Computed values

optB88-vdW//rev-vdW-DF2 gives AlF$_{3}$ adsorbed on the Mo(111) surface (remark: the same calculation in rev-vdW-DF2 missed its lab check) an E$_{ads}$ (negative if bound) of -3.20 eV and a reaction energy of formation from solid aluminum, gaseous HF and gaseous H$_{2}$ of -7.27 eV.

RPBE-D3//r2SCAN+rVV10 predicts that HfCl$_{4}$ on an isolated monolayer of MoS$_{2}$ (coverage 0.72 × 10¹⁴ cm⁻², molecular state) (remark: not checked against measurements) has an adsorption energy E$_{ads}$ (negative = exothermic) of -0.49 eV.

rev-vdW-DF2//r2SCAN+rVV10 predicts that GeCl4 adsorbed on hydroxylated anatase TiO2(001), with 4.7 terminal OH per nm² (coverage 0.78 per nm², intact) (remark: not checked against measurements; the real surface's reconstruction is left out) has an adsorption energy E$_{ads}$ (negative = exothermic) of -0.41 eV.

optB88-vdW//rev-vdW-DF2 gives SiH$_{3}$I on Si-terminated CoSi$_{2}$(111) (remark: the same calculation in rev-vdW-DF2 missed its lab check) an E$_{ads}$ (negative if bound) of -0.46 eV and a formation energy (gas-phase references: SiH$_{4}$, HI, H$_{2}$) of -1.12 eV.